TaNb₂V₂N₅ (P3m1, No. 156) by hybrid DFT (HSE06) => theoretical VBM–CBM gap 0.00 eV
Mg4Mn4SnSi2Ge (I4mm) by SCAN (remark: doubtful: it includes the strain energy of another functional's geometry) => enthalpy of mixing ΔH_mix from the I4mm end members Mg₄Mn₄Si₃Ge and Mg₄Mn₄Sn₃Ge 24.14 meV/atom